Simulation summary

ScIrGa (P6̄2m, no. 189) by r2SCAN meta-GGA -> field gradient Vzz (Sc) 1.10 ×10²¹ V/m², field gradient's asymmetry (Sc) 0.84, quadrupole coupling size (Sc) 5.84 MHz, highest NQR line (Sc) 1.16 MHz, field gradient Vzz (Ga) -2.16 ×10²¹ V/m², field gradient's asymmetry (Ga) 0.03
PdInIrO6 (P-31c) by r2SCAN meta-GGA -> field gradient Vzz (In) -1.29 ×10²¹ V/m², field gradient's asymmetry (In) 0.00, quadrupole coupling size (In) 24.0 MHz, highest NQR line (In) 4.01 MHz, field gradient Vzz (O) -11.0 ×10²¹ V/m², field gradient's asymmetry (O) 0.29
NaAcSn2Br8 (P2/m) by r2SCAN+rVV10 -> field gradient Vzz (Sn) -2.81 ×10²¹ V/m², field gradient's asymmetry (Sn) 0.40
Sr₃CaSi₈ (R32, no. 155) by r2SCAN meta-GGA -> field gradient Vzz (Sr) 3.92 ×10²¹ V/m², field gradient's asymmetry (Sr) 0.05, quadrupole coupling size (Sr) 28.9 MHz, highest NQR line (Sr) 4.82 MHz, field gradient Vzz (Ca) 1.70 ×10²¹ V/m², field gradient's asymmetry (Ca) 0.00
Am2O2(SO4) (C2/c) by r2SCAN meta-GGA -> field gradient Vzz (S) 0.61 ×10²¹ V/m², field gradient's asymmetry (S) 0.19, quadrupole coupling size (S) 1.03 MHz, highest NQR line (S) 0.518 MHz
La₂Co₂SnSi (P4mm, no. 99) by r2SCAN meta-GGA -> field gradient Vzz (Co) 0.75 ×10²¹ V/m², field gradient's asymmetry (Co) 0.11, quadrupole coupling size (Co) 7.64 MHz, highest NQR line (Co) 1.63 MHz, field gradient Vzz (Sn) 0.09 ×10²¹ V/m², field gradient's asymmetry (Sn) 0.00
LaCoAl (C2/m, no. 12) by r2SCAN meta-GGA -> field gradient Vzz (La) 15.9 ×10²¹ V/m², field gradient's asymmetry (La) 0.26, quadrupole coupling size (La) 79.4 MHz, highest NQR line (La) 16.9 MHz, field gradient Vzz (Co) 10.2 ×10²¹ V/m², field gradient's asymmetry (Co) 0.29
Sr₂NiPdO₅ (Cmc2₁, no. 36) by r2SCAN+U -> field gradient Vzz (Ni) 7.99 ×10²¹ V/m², field gradient's asymmetry (Ni) 0.37, quadrupole coupling size (Ni) 31.3 MHz, highest NQR line (Ni) 16.0 MHz
RbPdU₂S₄ (Cmcm, no. 63) by r2SCAN meta-GGA -> field gradient Vzz (Rb) -2.15 ×10²¹ V/m², field gradient's asymmetry (Rb) 0.50, quadrupole coupling size (Rb) 6.95 MHz, highest NQR line (Rb) 3.61 MHz
K₅AuO₂Br₂ (Pbam, no. 55) by r2SCAN+rVV10 -> field gradient Vzz (O) 11.0 ×10²¹ V/m², field gradient's asymmetry (O) 0.02, quadrupole coupling size (O) 6.83 MHz, highest NQR line (O) 2.05 MHz, field gradient Vzz (Br) 1.59 ×10²¹ V/m², field gradient's asymmetry (Br) 0.39
CuC₆N₂H₄SCl (Ima2, no. 46) by r2SCAN+rVV10 -> field gradient Vzz (Cu) -5.08 ×10²¹ V/m², field gradient's asymmetry (Cu) 0.75, quadrupole coupling size (Cu) 27.0 MHz, highest NQR line (Cu) 14.7 MHz, field gradient Vzz (N) -4.79 ×10²¹ V/m², field gradient's asymmetry (N) 0.92
HgSbAs (R3m, no. 160) by r2SCAN+rVV10 -> field gradient Vzz (Sb) -11.4 ×10²¹ V/m², field gradient's asymmetry (Sb) 0.00, quadrupole coupling size (Sb) 150 MHz, highest NQR line (Sb) 45.0 MHz, field gradient Vzz (As) -2.12 ×10²¹ V/m², field gradient's asymmetry (As) 0.00